DFT results

We ran r²SCAN on Na4ZnO3 [Cc] and found that its ε∞ (r2SCAN) is 3.06. We ran HSE06 on tetragonal MgSn4Te5 [No. 87] and found that its calculated E_gap is 0.30 eV.